Relaxed structures from a DFT study of N on Si's site at the Si core of the basal 90° Shockley partial in SiC (P63mc)

They can include metastable forms and reference structures, such as a clean host or a free molecule. Learned potentials proposed many of the starting structures, and made any amorphous part.

The defect in the dipole's cell (C448NSi447, charge +1), relaxed in r2SCAN:
896
Lattice="19.5304 -20.1947 -1.4829 17.7455 20.1947 1.5496 0 0 12.3107" pbc="T T T"
C 7.012 -2.981 -0.084
Si 5.334 -2.254 -0.103
C 19.099 -17.97 -0.029
Si 20.9 -17.344 -0.032
C 15.68 -15.43 -0.006
C 20.981 -15.45 -0.008
Si 17.46 -14.802 -0.003
Si 22.775 -14.825 -0.003
C 17.495 -12.91 0.016
C 22.814 -12.918 0.022
Si 15.733 -12.28 0.017
Si 21.041 -12.284 0.021
Si 26.388 -12.312 0.044
C 10.427 -10.426 0.026
C 15.734 -10.401 0.035
C 21.053 -10.387 0.039
C 26.399 -10.392 0.049
Si 13.961 -9.783 0.035
Si 19.273 -9.758 0.041
Si 24.619 -9.743 0.047
C 8.648 -7.957 0.006
C 29.973 -7.823 0.05
Si 10.42 -7.36 0.038
C 31.812 -5.315 0.03
Si 6.936 -4.854 -0.033
Si 28.178 -4.575 0.037
C 33.729 -2.809 0
C 28.17 -2.593 0.014
Si 31.959 -2.16 -0.011
C 13.941 -7.905 0.052
C 19.252 -7.861 0.059
C 24.617 -7.824 0.06
Si 15.696 -7.26 0.06
Si 21.024 -7.227 0.062
Si 26.399 -7.174 0.061
C 10.413 -5.511 0.061
C 15.646 -5.376 0.083
C 20.971 -5.334 0.081
C 26.386 -5.249 0.073
Si 12.139 -4.821 0.084
Si 17.393 -4.727 0.086
Si 22.738 -4.686 0.086
C 12.085 -2.936 0.13
C 17.279 -2.834 0.108
C 22.621 -2.792 0.111
Si 15.482 -2.219 0.12
Si 20.791 -2.184 0.108
Si 26.234 -2.024 0.146
C 15.257 -0.334 0.147
C 20.575 -0.3 0.126
Si 18.766 0.324 0.12
Si 10.321 -2.409 0.156
Si 13.428 0.278 0.195
Si 24.004 0.392 0.185
C 25.812 -0.099 0.4
C 9.898 -0.575 0.452
C 8.31 -0.559 1.1
C 4.437 -2.876 1.448
Si 7.891 -2.393 1.441
C 2.93 -0.318 1.414
C 29.486 -0.193 1.398
Si 4.76 0.293 1.366
C 4.937 2.184 1.431
Si 6.777 2.768 1.438
Si 18.246 -17.332 1.513
C 23.655 -15.469 1.532
C 18.325 -15.441 1.531
Si 14.827 -14.784 1.535
Si 20.11 -14.81 1.534
Si 7.767 -7.353 1.538
C 7.78 -5.498 1.521
C 30.994 -2.754 1.539
Si 2.714 -2.214 1.452
Si 34.67 -2.188 1.531
Si 29.197 -2.078 1.526
C 34.875 -0.293 1.499
Si 36.684 0.333 1.506
Si 31.395 0.394 1.47
C 31.567 2.272 1.52
Si 28.13 2.93 1.519
Si 33.356 2.882 1.525
C 6.819 4.678 1.494
Si 29.928 5.421 1.544
C 12.206 9.779 1.55
Si 10.429 10.438 1.542
C 15.8 12.31 1.531
C 21.101 12.282 1.534
Si 17.585 12.931 1.528
Si 22.872 12.885 1.535
Si 12.242 12.973 1.529
C 17.645 14.825 1.507
C 22.909 14.761 1.511
Si 14.099 15.484 1.506
Si 19.436 15.451 1.502
C 19.554 17.349 1.471
Si 17.811 17.995 1.474
C 14.849 -12.903 1.553
C 20.15 -12.911 1.556
C 25.487 -12.942 1.576
Si 13.085 -12.28 1.553
Si 18.382 -12.282 1.557
Si 23.712 -12.292 1.566
C 13.085 -10.415 1.568
C 18.388 -10.393 1.575
C 23.726 -10.384 1.582
Si 11.311 -9.812 1.567
Si 16.613 -9.766 1.577
Si 21.943 -9.75 1.582
Si 27.291 -9.745 1.591
C 11.302 -7.951 1.577
C 16.589 -7.876 1.596
C 21.93 -7.845 1.598
C 27.297 -7.814 1.596
Si 13.053 -7.301 1.592
Si 18.353 -7.242 1.6
Si 23.708 -7.203 1.601
Si 29.081 -7.173 1.587
C 13.02 -5.427 1.618
C 18.297 -5.354 1.621
C 23.67 -5.3 1.618
C 29.095 -5.235 1.575
Si 9.543 -4.92 1.602
Si 14.753 -4.754 1.627
Si 20.054 -4.711 1.624
Si 30.925 -4.663 1.565
Si 25.45 -4.638 1.617
C 19.936 -2.818 1.645
C 25.357 -2.735 1.645
Si 18.125 -2.201 1.649
C 10.509 2.085 1.647
C 15.936 2.202 1.646
C 21.238 2.233 1.637
C 26.396 2.173 1.625
Si 12.302 2.769 1.645
Si 17.696 2.838 1.635
Si 22.967 2.889 1.632
C 12.235 4.672 1.602
C 17.612 4.726 1.607
C 22.912 4.765 1.605
C 28.153 4.798 1.554
Si 8.626 5.288 1.56
Si 14.018 5.331 1.601
Si 19.374 5.367 1.602
Si 24.657 5.42 1.593
C 8.635 7.222 1.554
C 13.99 7.24 1.577
C 19.337 7.258 1.58
C 24.641 7.289 1.577
C 29.942 7.294 1.564
Si 12.203 7.864 1.568
Si 17.556 7.88 1.576
Si 22.866 7.892 1.577
Si 28.175 7.911 1.566
C 17.55 9.771 1.556
C 22.857 9.762 1.562
Si 15.776 10.407 1.55
Si 21.089 10.396 1.555
Si 26.396 10.375 1.566
C 9.558 -3.089 1.666
C 14.653 -2.861 1.657
Si 12.868 -2.262 1.679
Si 23.483 -2.15 1.652
C 17.921 -0.315 1.663
C 23.204 -0.275 1.703
Si 16.105 0.309 1.678
Si 21.406 0.343 1.672
N 26.429 0.595 1.676
C 12.578 -0.379 1.761
Si 10.705 0.185 1.891
Si 7.493 0.207 2.748
C 5.619 -0.36 2.877
C 19.101 -17.97 3.049
Si 20.902 -17.344 3.046
Si 6.936 -4.854 3.045
C 7.012 -2.981 2.993
Si 5.334 -2.254 2.975
C 32.238 -0.266 3.002
C 25.99 -0.087 3.05
Si 2.074 0.321 2.962
Si 34.045 0.348 3.034
Si 29.026 0.553 2.971
C 7.684 2.105 2.968
C 2.239 2.214 2.985
Si 4.055 2.827 2.978
Si 5.929 5.334 3.034
C 14.976 14.841 3.047
C 20.29 14.806 3.045
Si 22.071 15.421 3.041
Si 16.78 15.464 3.042
C 16.894 17.363 3.018
C 15.685 -15.426 3.07
C 20.982 -15.449 3.069
Si 17.463 -14.8 3.073
Si 22.776 -14.824 3.075
C 17.497 -12.908 3.093
C 22.814 -12.918 3.1
Si 15.734 -12.278 3.095
Si 21.042 -12.283 3.099
Si 26.388 -12.312 3.122
C 10.427 -10.423 3.102
C 15.734 -10.4 3.111
C 21.053 -10.386 3.117
C 26.399 -10.391 3.127
Si 13.961 -9.783 3.111
Si 19.273 -9.758 3.118
Si 24.62 -9.743 3.124
C 8.648 -7.956 3.083
C 13.941 -7.905 3.129
C 19.253 -7.861 3.136
C 24.618 -7.822 3.137
C 29.974 -7.823 3.128
Si 10.42 -7.36 3.115
Si 15.696 -7.26 3.137
Si 21.024 -7.226 3.14
Si 26.4 -7.174 3.138
C 10.413 -5.511 3.139
C 31.815 -5.317 3.105
C 26.39 -5.247 3.144
Si 28.186 -4.585 3.114
C 33.738 -2.813 3.077
C 28.191 -2.611 3.085
Si 31.974 -2.16 3.066
Si 26.282 -2.024 3.122
C 34.201 2.237 3.059
C 28.965 2.349 3.078
Si 9.543 2.692 3.138
Si 30.768 2.936 3.068
C 9.526 4.627 3.117
C 14.933 4.71 3.146
C 20.271 4.739 3.146
C 25.551 4.795 3.115
C 30.794 4.798 3.085
Si 11.319 5.296 3.131
Si 16.706 5.354 3.141
Si 22.024 5.385 3.141
Si 27.294 5.447 3.093
C 11.309 7.221 3.109
C 16.67 7.252 3.118
C 21.993 7.267 3.12
C 27.293 7.308 3.101
Si 9.53 7.866 3.093
Si 14.883 7.872 3.113
Si 20.217 7.884 3.116
Si 25.519 7.905 3.11
C 9.536 9.791 3.082
C 14.881 9.772 3.092
C 20.207 9.767 3.097
C 25.511 9.765 3.105
Si 13.105 10.415 3.086
Si 18.437 10.403 3.091
Si 23.738 10.382 3.098
C 13.127 12.329 3.069
C 18.458 12.299 3.07
C 23.74 12.255 3.079
Si 14.921 12.943 3.066
Si 20.235 12.917 3.068
C 15.646 -5.377 3.161
C 20.972 -5.334 3.158
Si 12.139 -4.821 3.161
Si 17.393 -4.727 3.164
Si 22.74 -4.685 3.162
C 12.085 -2.936 3.208
C 17.279 -2.835 3.187
C 22.625 -2.791 3.187
Si 10.321 -2.409 3.233
Si 15.482 -2.22 3.199
Si 20.793 -2.185 3.186
C 15.256 -0.334 3.226
C 20.577 -0.302 3.206
Si 18.768 0.324 3.201
Si 24.084 0.402 3.201
C 13.244 2.17 3.197
C 18.602 2.216 3.177
C 23.851 2.268 3.172
Si 15.017 2.818 3.18
Si 20.349 2.855 3.172
Si 25.56 2.928 3.153
Si 13.427 0.278 3.273
C 9.897 -0.575 3.529
C 8.309 -0.559 4.178
Si 4.759 0.293 4.444
C 4.437 -2.876 4.526
Si 7.891 -2.393 4.519
Si 2.714 -2.214 4.53
C 2.929 -0.318 4.492
C 29.687 -0.223 4.47
C 4.936 2.185 4.508
Si 6.777 2.768 4.516
C 19.555 17.349 4.549
C 18.005 19.891 4.527
Si 18.248 -17.331 4.592
C 23.655 -15.469 4.61
C 18.326 -15.44 4.609
Si 14.834 -14.775 4.614
Si 20.11 -14.809 4.612
C 14.855 -12.896 4.632
C 20.15 -12.91 4.633
Si 13.091 -12.272 4.634
Si 18.383 -12.281 4.635
Si 23.712 -12.291 4.644
C 13.086 -10.409 4.647
Si 11.311 -9.81 4.645
Si 7.767 -7.353 4.616
C 7.78 -5.497 4.599
Si 30.933 -4.671 4.645
C 31.012 -2.769 4.619
Si 34.674 -2.189 4.611
Si 29.229 -2.083 4.6
C 34.88 -0.293 4.579
Si 36.687 0.333 4.585
Si 31.471 0.383 4.552
C 31.586 2.27 4.596
Si 33.367 2.885 4.603
Si 28.15 3.034 4.641
C 6.818 4.678 4.571
C 28.176 4.868 4.628
Si 8.625 5.288 4.638
Si 29.944 5.451 4.631
C 8.635 7.222 4.631
C 24.645 7.287 4.649
C 29.952 7.314 4.642
Si 12.203 7.864 4.646
Si 28.177 7.916 4.642
C 12.206 9.779 4.627
C 17.55 9.771 4.634
C 22.858 9.762 4.639
Si 10.429 10.438 4.62
Si 15.776 10.407 4.628
Si 21.089 10.395 4.633
Si 26.396 10.376 4.643
C 15.8 12.31 4.608
C 21.1 12.282 4.612
Si 17.585 12.931 4.605
Si 22.872 12.885 4.613
Si 12.244 12.971 4.605
C 17.645 14.824 4.585
C 22.909 14.762 4.589
Si 14.103 15.481 4.583
Si 19.437 15.451 4.579
Si 17.812 17.995 4.551
C 25.487 -12.942 4.654
C 18.388 -10.393 4.653
C 23.726 -10.383 4.659
Si 16.613 -9.765 4.655
Si 21.944 -9.748 4.659
Si 27.291 -9.743 4.67
C 11.301 -7.949 4.655
C 16.589 -7.876 4.673
C 21.934 -7.841 4.676
C 27.296 -7.811 4.674
Si 13.053 -7.301 4.67
Si 18.353 -7.241 4.678
Si 23.713 -7.196 4.678
Si 29.082 -7.173 4.666
C 13.02 -5.427 4.696
C 18.298 -5.354 4.698
C 23.679 -5.288 4.693
C 29.098 -5.235 4.655
Si 9.543 -4.92 4.679
Si 14.753 -4.754 4.704
Si 20.056 -4.711 4.702
Si 25.46 -4.612 4.679
C 9.558 -3.089 4.743
C 14.653 -2.861 4.735
C 19.938 -2.818 4.722
C 25.386 -2.675 4.685
Si 18.127 -2.201 4.726
Si 23.505 -2.141 4.715
C 17.923 -0.316 4.74
C 23.28 -0.264 4.745
Si 21.441 0.346 4.731
C 10.509 2.085 4.725
C 15.937 2.202 4.724
C 21.249 2.232 4.712
C 26.422 2.409 4.712
Si 12.302 2.769 4.723
Si 17.698 2.838 4.712
Si 22.981 2.88 4.713
C 12.235 4.672 4.68
C 17.612 4.727 4.685
C 22.92 4.76 4.68
Si 14.018 5.331 4.678
Si 19.375 5.367 4.68
Si 24.664 5.415 4.664
C 13.99 7.24 4.654
C 19.338 7.258 4.658
Si 17.556 7.88 4.654
Si 22.869 7.89 4.653
Si 12.868 -2.262 4.757
C 12.578 -0.379 4.839
Si 16.106 0.309 4.756
Si 26.683 0.587 4.865
Si 10.705 0.185 4.969
Si 7.492 0.207 5.825
Si 28.851 0.559 5.93
C 5.619 -0.36 5.955
Si 2.074 0.322 6.041
C 7.684 2.105 6.045
C 19.101 -17.969 6.128
Si 20.901 -17.344 6.125
C 15.688 -15.426 6.148
C 20.982 -15.449 6.147
Si 6.935 -4.854 6.123
C 7.011 -2.981 6.071
Si 5.334 -2.254 6.053
Si 31.979 -2.16 6.149
C 32.259 -0.271 6.094
Si 34.053 0.348 6.121
C 2.239 2.214 6.063
C 34.206 2.238 6.138
C 29.011 2.401 6.14
Si 4.055 2.828 6.056
Si 30.772 2.948 6.144
Si 5.929 5.335 6.112
C 13.127 12.329 6.148
C 18.458 12.299 6.148
Si 14.921 12.942 6.144
Si 20.235 12.917 6.146
C 14.977 14.84 6.125
C 20.29 14.807 6.123
Si 22.071 15.421 6.119
Si 16.781 15.463 6.12
C 16.897 17.362 6.096
Si 17.463 -14.8 6.152
Si 22.776 -14.824 6.152
C 17.498 -12.908 6.171
C 22.814 -12.918 6.177
Si 15.736 -12.275 6.174
Si 21.042 -12.283 6.176
Si 26.388 -12.311 6.2
C 10.427 -10.42 6.181
C 15.735 -10.398 6.19
C 21.053 -10.386 6.194
C 26.399 -10.39 6.205
Si 13.962 -9.78 6.191
Si 19.273 -9.757 6.196
Si 24.62 -9.741 6.202
C 8.647 -7.956 6.161
C 13.941 -7.903 6.207
C 19.254 -7.86 6.214
C 24.618 -7.82 6.215
C 29.973 -7.823 6.207
Si 10.42 -7.36 6.194
Si 15.697 -7.26 6.215
Si 21.026 -7.225 6.217
Si 26.398 -7.165 6.213
C 10.413 -5.511 6.217
C 15.646 -5.376 6.238
C 20.976 -5.331 6.235
C 31.816 -5.319 6.187
C 26.385 -5.232 6.22
Si 12.139 -4.822 6.239
Si 17.394 -4.727 6.242
Si 22.745 -4.681 6.237
Si 28.185 -4.576 6.191
C 33.742 -2.815 6.156
C 28.182 -2.596 6.16
Si 9.543 2.692 6.216
Si 20.354 2.853 6.248
C 9.526 4.627 6.195
C 14.934 4.71 6.223
C 20.275 4.738 6.222
C 25.543 4.832 6.212
C 30.812 4.816 6.16
Si 11.319 5.297 6.209
Si 16.707 5.354 6.219
Si 22.028 5.383 6.217
Si 27.295 5.469 6.178
C 11.309 7.221 6.187
C 16.67 7.252 6.196
C 21.996 7.267 6.196
C 27.294 7.324 6.182
Si 9.529 7.867 6.171
Si 14.883 7.872 6.19
Si 20.218 7.884 6.193
Si 25.517 7.908 6.188
C 9.536 9.792 6.159
C 14.882 9.772 6.17
C 20.207 9.767 6.175
C 25.509 9.767 6.182
Si 13.105 10.415 6.164
Si 18.438 10.403 6.169
Si 23.737 10.384 6.175
C 23.739 12.256 6.157
C 12.084 -2.936 6.286
C 17.28 -2.835 6.264
C 22.639 -2.785 6.256
Si 10.321 -2.409 6.311
Si 15.482 -2.22 6.276
Si 20.803 -2.183 6.258
Si 26.244 -2.059 6.256
C 15.257 -0.335 6.303
C 20.601 -0.3 6.271
Si 18.779 0.325 6.271
Si 24.07 0.381 6.315
C 13.244 2.17 6.274
C 18.606 2.216 6.253
C 23.865 2.264 6.256
Si 15.017 2.818 6.257
Si 25.561 2.977 6.252
C 25.875 -0.206 6.374
Si 13.427 0.278 6.351
C 9.897 -0.575 6.607
C 8.309 -0.559 7.256
C 29.626 -0.194 7.493
Si 4.759 0.293 7.522
C 4.437 -2.876 7.604
Si 7.891 -2.393 7.597
Si 2.714 -2.214 7.609
C 2.929 -0.318 7.572
Si 31.418 0.386 7.609
C 4.936 2.185 7.586
Si 6.777 2.768 7.594
C 6.818 4.678 7.649
C 19.555 17.349 7.627
Si 17.813 17.995 7.63
C 18.005 19.892 7.607
Si 18.244 -17.332 7.67
C 23.655 -15.469 7.687
C 18.325 -15.441 7.688
Si 14.832 -14.777 7.69
Si 20.109 -14.81 7.69
C 14.855 -12.896 7.709
C 20.15 -12.911 7.711
C 25.487 -12.942 7.731
Si 13.09 -12.273 7.711
Si 18.383 -12.281 7.713
Si 23.712 -12.291 7.722
C 13.086 -10.41 7.726
C 18.388 -10.393 7.731
C 23.726 -10.383 7.737
Si 11.311 -9.811 7.724
Si 16.613 -9.765 7.733
Si 21.943 -9.749 7.737
Si 27.29 -9.74 7.747
C 11.301 -7.95 7.733
Si 7.767 -7.353 7.694
Si 13.053 -7.301 7.749
Si 29.08 -7.169 7.744
C 7.78 -5.497 7.676
C 29.094 -5.231 7.733
Si 30.927 -4.663 7.722
C 31.002 -2.76 7.694
Si 34.674 -2.188 7.69
Si 29.215 -2.053 7.669
C 34.882 -0.293 7.665
Si 36.686 0.334 7.667
C 31.587 2.273 7.67
Si 33.363 2.883 7.679
Si 28.163 3.026 7.698
C 28.177 4.869 7.704
Si 8.625 5.288 7.715
Si 24.658 5.434 7.75
Si 29.947 5.452 7.704
C 8.635 7.222 7.709
C 13.99 7.24 7.732
C 19.339 7.258 7.735
C 24.641 7.3 7.733
C 29.953 7.318 7.719
Si 12.203 7.864 7.724
Si 17.557 7.88 7.731
Si 22.867 7.895 7.732
Si 28.178 7.92 7.723
C 12.206 9.779 7.705
C 17.55 9.771 7.711
C 22.856 9.765 7.717
Si 10.429 10.439 7.698
Si 15.776 10.406 7.706
Si 21.088 10.397 7.71
Si 26.395 10.376 7.722
C 15.8 12.309 7.686
C 21.1 12.283 7.689
Si 17.585 12.93 7.683
Si 22.872 12.886 7.69
Si 12.244 12.971 7.685
C 17.645 14.824 7.663
C 22.909 14.762 7.667
Si 14.104 15.48 7.663
Si 19.437 15.451 7.657
C 16.59 -7.875 7.751
C 21.931 -7.844 7.754
C 27.294 -7.805 7.751
Si 18.354 -7.241 7.756
Si 23.709 -7.2 7.757
C 13.02 -5.427 7.774
C 18.299 -5.353 7.776
C 23.671 -5.297 7.773
Si 9.543 -4.92 7.757
Si 14.753 -4.754 7.782
Si 20.058 -4.71 7.778
Si 25.449 -4.63 7.774
C 9.558 -3.089 7.821
C 14.653 -2.861 7.813
C 19.943 -2.816 7.796
C 25.364 -2.725 7.8
Si 12.868 -2.262 7.834
Si 18.13 -2.201 7.801
Si 23.497 -2.147 7.804
C 17.929 -0.316 7.812
C 23.242 -0.269 7.846
Si 16.109 0.309 7.83
Si 21.429 0.343 7.818
C 10.509 2.085 7.803
C 15.937 2.201 7.8
C 21.248 2.232 7.791
C 26.427 2.394 7.787
Si 12.302 2.769 7.801
Si 17.698 2.838 7.788
Si 22.982 2.88 7.79
C 12.235 4.672 7.758
C 17.613 4.726 7.761
C 22.919 4.761 7.76
Si 14.018 5.331 7.756
Si 19.376 5.366 7.757
C 12.578 -0.379 7.917
Si 10.705 0.185 8.046
Si 26.632 0.555 8.019
Si 7.493 0.207 8.903
C 5.619 -0.36 9.032
Si 28.827 0.548 8.99
C 7.012 -2.981 9.149
Si 5.334 -2.254 9.13
Si 2.072 0.322 9.12
C 7.684 2.105 9.123
C 2.238 2.214 9.142
Si 4.055 2.828 9.134
C 19.097 -17.97 9.207
Si 20.899 -17.344 9.203
C 15.684 -15.428 9.227
C 20.981 -15.45 9.225
Si 17.46 -14.801 9.229
Si 22.775 -14.825 9.23
C 17.497 -12.909 9.249
C 8.648 -7.957 9.239
Si 6.936 -4.854 9.2
C 33.735 -2.812 9.233
C 28.171 -2.596 9.24
Si 31.968 -2.154 9.223
C 32.228 -0.264 9.163
Si 34.031 0.349 9.195
C 34.201 2.238 9.216
C 29.005 2.392 9.211
Si 30.765 2.943 9.214
C 30.81 4.813 9.236
Si 5.929 5.335 9.189
Si 9.529 7.867 9.249
C 9.535 9.793 9.237
C 14.882 9.772 9.248
Si 13.105 10.415 9.242
Si 18.437 10.403 9.247
C 13.127 12.328 9.226
C 18.458 12.299 9.226
C 23.739 12.256 9.235
Si 14.921 12.942 9.223
Si 20.235 12.918 9.224
C 14.977 14.84 9.205
C 20.29 14.807 9.201
Si 22.071 15.421 9.197
Si 16.781 15.463 9.199
C 16.897 17.362 9.175
C 22.814 -12.918 9.255
Si 15.734 -12.277 9.251
Si 21.041 -12.283 9.254
Si 26.388 -12.311 9.277
C 10.427 -10.425 9.261
C 15.735 -10.399 9.268
C 21.053 -10.387 9.272
C 26.399 -10.39 9.282
Si 13.961 -9.783 9.27
Si 19.273 -9.758 9.274
Si 24.619 -9.742 9.28
C 13.941 -7.905 9.286
C 19.253 -7.861 9.292
C 24.616 -7.821 9.293
C 29.972 -7.821 9.284
Si 10.42 -7.36 9.272
Si 15.697 -7.26 9.293
Si 21.024 -7.226 9.295
Si 26.398 -7.167 9.296
C 10.413 -5.511 9.295
C 15.646 -5.376 9.316
C 20.973 -5.333 9.314
C 31.813 -5.317 9.263
C 26.382 -5.237 9.309
Si 12.139 -4.821 9.317
Si 17.394 -4.727 9.319
Si 22.742 -4.684 9.318
Si 28.18 -4.572 9.269
C 17.281 -2.834 9.339
C 22.63 -2.789 9.341
Si 20.797 -2.183 9.339
C 18.602 2.216 9.33
C 23.861 2.265 9.336
Si 9.544 2.692 9.294
Si 15.017 2.818 9.335
Si 20.35 2.854 9.324
Si 25.561 2.975 9.322
C 9.526 4.627 9.273
C 14.934 4.71 9.3
C 20.273 4.739 9.3
C 25.542 4.831 9.289
Si 11.319 5.297 9.287
Si 16.707 5.353 9.296
Si 22.026 5.385 9.294
Si 27.297 5.465 9.254
C 11.309 7.222 9.264
C 16.67 7.252 9.273
C 21.995 7.268 9.274
C 27.294 7.322 9.26
Si 14.883 7.872 9.268
Si 20.217 7.884 9.271
Si 25.518 7.908 9.27
C 20.207 9.767 9.252
C 25.51 9.767 9.263
Si 23.737 10.384 9.254
C 12.085 -2.936 9.364
Si 10.321 -2.409 9.389
Si 15.483 -2.22 9.352
Si 26.23 -2.065 9.355
C 15.258 -0.334 9.379
C 20.584 -0.3 9.353
Si 13.428 0.278 9.427
Si 18.772 0.324 9.35
Si 24.043 0.378 9.412
C 13.244 2.17 9.352
C 25.838 -0.213 9.529
C 9.897 -0.575 9.685
C 8.31 -0.559 10.333
C 2.93 -0.318 10.648
C 29.596 -0.194 10.583
Si 4.76 0.293 10.6
Si 18.24 -17.333 10.748
C 4.437 -2.876 10.682
Si 7.891 -2.393 10.674
Si 2.714 -2.214 10.686
Si 29.206 -2.053 10.745
C 34.862 -0.292 10.743
Si 36.677 0.334 10.745
Si 31.388 0.386 10.681
C 4.937 2.185 10.664
C 31.579 2.27 10.747
Si 6.777 2.768 10.671
C 6.818 4.678 10.727
C 17.645 14.824 10.741
C 22.909 14.762 10.745
Si 14.101 15.483 10.739
Si 19.436 15.451 10.735
C 19.554 17.349 10.705
Si 17.811 17.995 10.709
C 18.002 19.892 10.688
C 23.655 -15.469 10.765
C 18.323 -15.442 10.766
Si 14.826 -14.781 10.768
Si 20.108 -14.811 10.768
C 14.852 -12.901 10.787
C 20.149 -12.912 10.789
C 25.487 -12.942 10.809
Si 13.086 -12.282 10.79
Si 18.382 -12.282 10.791
Si 23.712 -12.291 10.799
C 13.085 -10.415 10.805
C 18.388 -10.394 10.809
C 23.726 -10.384 10.814
Si 11.311 -9.812 10.801
Si 16.613 -9.766 10.811
Si 21.943 -9.75 10.815
Si 27.291 -9.744 10.824
C 11.302 -7.951 10.811
C 16.589 -7.876 10.829
C 21.931 -7.843 10.831
C 27.295 -7.812 10.829
Si 7.767 -7.353 10.771
Si 13.054 -7.301 10.826
Si 18.353 -7.242 10.834
Si 23.709 -7.2 10.835
Si 29.079 -7.17 10.821
C 7.78 -5.498 10.754
C 29.092 -5.23 10.81
Si 9.543 -4.92 10.835
Si 30.924 -4.662 10.799
C 30.995 -2.76 10.771
Si 34.667 -2.188 10.767
Si 33.355 2.881 10.755
Si 28.16 3.017 10.766
C 12.235 4.672 10.835
C 17.612 4.726 10.839
C 22.915 4.763 10.838
C 28.176 4.86 10.782
Si 8.625 5.288 10.793
Si 14.019 5.331 10.833
Si 19.374 5.367 10.834
Si 24.66 5.418 10.832
Si 29.944 5.446 10.779
C 8.635 7.222 10.787
C 13.99 7.24 10.81
C 19.338 7.258 10.813
C 24.644 7.288 10.815
C 29.952 7.312 10.796
Si 12.202 7.864 10.801
Si 17.556 7.88 10.809
Si 22.868 7.891 10.811
Si 28.177 7.913 10.802
C 12.205 9.779 10.783
C 17.55 9.771 10.789
C 22.857 9.762 10.795
Si 10.429 10.439 10.776
Si 15.776 10.407 10.784
Si 21.089 10.395 10.788
Si 26.396 10.375 10.8
C 15.8 12.31 10.765
C 21.1 12.282 10.767
Si 17.585 12.931 10.762
Si 22.872 12.885 10.768
Si 12.243 12.973 10.762
C 13.02 -5.427 10.852
C 18.297 -5.354 10.854
C 23.671 -5.295 10.853
Si 14.753 -4.754 10.859
Si 20.055 -4.711 10.857
Si 25.449 -4.624 10.865
C 9.558 -3.089 10.899
C 14.653 -2.861 10.89
C 19.938 -2.817 10.876
C 25.359 -2.703 10.906
Si 12.869 -2.262 10.912
Si 18.127 -2.2 10.88
Si 23.484 -2.145 10.89
C 17.923 -0.315 10.892
C 23.216 -0.271 10.936
Si 16.107 0.309 10.909
Si 21.411 0.343 10.9
C 10.509 2.085 10.88
C 15.936 2.202 10.878
C 21.238 2.232 10.867
C 26.423 2.395 10.859
Si 12.303 2.769 10.878
Si 17.697 2.838 10.866
Si 22.969 2.884 10.863
C 12.579 -0.379 10.994
Si 10.705 0.185 11.124
Si 26.603 0.563 11.133
Si 7.493 0.207 11.98
C 5.62 -0.36 12.11
Si 28.77 0.538 12.082
C 32.189 -0.266 12.248
Si 2.073 0.321 12.196
C 7.684 2.105 12.2
C 2.238 2.214 12.218
Si 4.055 2.827 12.211
Si 34.019 0.35 12.278
C 34.193 2.237 12.295
C 29.001 2.37 12.284
Si 30.756 2.936 12.287
C 30.803 4.803 12.314
Si 5.929 5.334 12.267
Si 27.294 5.441 12.334
C 11.309 7.221 12.342
C 27.293 7.304 12.341
Si 9.529 7.867 12.326
Si 14.883 7.872 12.346
Si 20.216 7.884 12.349
Si 25.519 7.904 12.348
C 9.536 9.792 12.315
C 14.881 9.773 12.326
C 20.207 9.767 12.33
C 25.511 9.764 12.34
Si 13.104 10.416 12.319
Si 18.437 10.403 12.324
Si 23.738 10.382 12.331
C 13.126 12.329 12.303
C 18.458 12.299 12.304
C 23.74 12.255 12.312
Si 14.921 12.943 12.3
Si 20.235 12.917 12.302
C 14.976 14.842 12.282
C 20.29 14.806 12.279
Si 22.071 15.421 12.275
Si 16.779 15.465 12.276
C 16.892 17.364 12.253
C 13.244 2.17 12.43
C 18.6 2.216 12.409
C 23.833 2.269 12.409
Si 9.544 2.692 12.371
Si 15.017 2.818 12.413
Si 20.347 2.854 12.403
Si 25.546 2.929 12.4
C 9.526 4.627 12.35
C 14.933 4.71 12.378
C 20.271 4.739 12.378
C 25.545 4.796 12.381
Si 11.319 5.297 12.364
Si 16.706 5.354 12.374
Si 22.022 5.385 12.372
C 16.67 7.252 12.351
C 21.993 7.268 12.352
C 18.004 19.891 13.761
